crystalline GaAlAs2 (P-4m2) with 6.8×10²⁰ cm⁻³ of C impurities at 6.25% Al-site occupancy, long-range-ordered alloy, regularly spaced neutral dopants, constrained to the pristine r2SCAN cell, no SO coupling
functional: DFT (r2SCAN)
remark: not checked against measurements
C-projected weight of the conduction-band edge: 1.6 %
CBM spin splitting (minority − majority): 0.020 eV